Simulation summary

With WC, we obtain for Ca2TiSnO6 [P4/mmm] a CBM effective mass of 0.62 mₑ.
With PBE+D3(BJ), we obtain for Ge3Si3N8 [Imm2] a CBM effective mass of 0.37 mₑ.
With PBE, we obtain for Mg2 S6 Se1 Zn5 [R3m, no. 160] a CBM effective mass of 0.18 mₑ.
With r²SCAN+rVV10+SOC, we obtain for CsAsF6 [R-3] a CBM effective mass of 0.85 mₑ.
Calculations on Al2 La1 O6 Sc1 [R32, no. 155] with r²SCAN yield a CBM effective mass of 2.09 mₑ.
Calculations on Hg2 Mg2 S3 Se1 [P3m1, no. 156] with PBE yield a CBM effective mass of 0.09 mₑ.
With PBEsol, we obtain for a sheet of InTe (indium monotelluride) (+0.5% biaxial strain in its plane) a CBM effective mass of 0.14 mₑ.
With TPSS, we obtain for BaNi2V2O8 (barium nickel vanadate) [R-3, no. 148] a CBM effective mass of 4.68 mₑ.
With PBEsol, we obtain for In1 N2 Sc1 [C2/m, no. 12] (-2.25% biaxial strain in the (001) plane, other dimensions held) a CBM effective mass of 0.43 mₑ.
Calculations on La2 O4 Zn1 [I4/mmm, no. 139] (+1.12% shear strain between [110] and [001]) with PBEsol yield a CBM effective mass of 0.57 mₑ.
With PBEsol, we obtain for O13 Pb4 Sb2 Zr2 [Imm2, no. 44] (-3.6% uniaxial strain along [100], other dimensions held) a CBM effective mass of 0.34 mₑ.
Calculations on Cl2 Ga2 O5 Sr3 [I4/mmm, no. 139] (on the lattice of Ca3Ga2O5Cl2) with PBE+D3(BJ) yield a CBM effective mass of 0.38 mₑ.
With PBE, we obtain for NbAsO5 [Cc] a CBM effective mass of 0.80 mₑ.
Calculations on Se1 Te2 Zn3 [I-4m2, no. 119] (+2.4% uniaxial strain along [001], other dimensions held) with PBEsol yield a CBM effective mass of 0.08 mₑ.
With PBEsol, we obtain for In3GaAl2Sb6 [P-4m2] (remark: doubtful: the gap is so narrow that the bands may be inverted) a CBM effective mass of 0.02 mₑ.
Calculations on Cd2 Mg1 Se3 [P3m1, no. 156] (+4.5% uniaxial strain along [1-100], other dimensions held) with PBEsol yield a CBM effective mass of 0.09 mₑ.